Calculated properties

Compound & Theory & Remark & Electron barrier height [eV] & Hole barrier height [eV] \\
\hline
P6_3/mmc Tb(10-10)/C2/c Ba2ZnO3(001) & r2SCAN+rVV10 with HSE06 band edges & this method failed a lab check: a barrier's change between two metals on one substrate; 4f levels left out & 0.51 & 3.96 \\